Simulation summary

## TmFe3Si2(21-32) surface (P6/mmm, #191)
r2SCAN meta-GGA results
surface energy: 2.15 J/m²

## hexagonal TiIrZn(11$\bar{2}$1) (P6$_3$/mmc)
r2SCAN meta-GGA results
surface energy: 1.82 J/m²

## AuIn32As7P24 (Cmm2), (010) surface
r2SCAN+rVV10 results
surface energy: 0.78 J/m²

## orthorhombic SrMgO$_2$(103) (Pnma)
r2SCAN meta-GGA results
surface energy: 1.21 J/m²